DFT results

PET-OMat-S (machine-learned potential) run on (11-20)-oriented Ga1 Ti1 Zn1 surface [P-6m2], 16.7 Å slab finished: E_surf = 1.30 J/m²